{"compound": "LiHo₄Ge₄", "space_group": "#62", "method": "r2SCAN", "holmium 5d occupation number per atom": 2.1, "Ho 5d-band center vs. EF (occupied states) [eV]": -2.46, "germanium 4s occupation number per atom": 1.3, "Ge 4s-band center vs. EF (occupied states) [eV]": -8.63, "germanium 4p occupation number per atom": 3.1, "Ge 4p-band center vs. EF (occupied states) [eV]": -2.46}
{"compound": "SbPS₄", "space_group": "#2", "method": "r2SCAN+rVV10", "antimony 5s occupation number per atom": 1.9, "band center ε_5s − E_VBM of occupied Sb states [eV]": -7.83, "antimony 5p occupation number per atom": 2.3, "phosphorus 3p occupation number per atom": 2.8, "sulfur 3p occupation number per atom": 4.5, "band center ε_3p − E_VBM of occupied S states [eV]": -2.60}